crystal, symmetry, method, result
C4H8N2NiO6, P21/c, r2SCAN+U+rVV10, magnetic moment 0.00 μB per atom
orthorhombic IrSn8Sr4, "Pmm2, #25", r²SCAN, states at the Fermi level 0.46 per eV per atom